First-principles data

| compound | symmetry | theory | remark | mixing enthalpy with respect to Cmcm CrB and Cmcm MoB [meV atom⁻¹] |
|---|---|---|---|---|
| CrMoB2 | Amm2 | LAK | doubtful: it includes the strain energy of another functional's geometry | 30.79 |